According to r2SCAN meta-GGA, RuMo in Cmmm (remark: doubtful) has a ⟨d_NN⟩ of 2.682 Å, an a-axis lattice constant of 3.807 Å and a length of lattice vector b of 3.816 Å.

According to SevenNet-0+D3(BJ) (machine-learned potential), VNaS3 in R3c, #161 has an atomic volume of 19.5 Å³ per atom.

According to DFT (PBEsol), Ni2PdRu2Si10 in R3m, #160 has a near-Fermi-level density of states (DOS, window half-width ≈ 0.4 eV) of 0.311 states/eV per atom.

At the optB88-vdW level, Ta3SbO10 in Pmm2, #25 shows an electron effective mass m* of 0.61 m₀.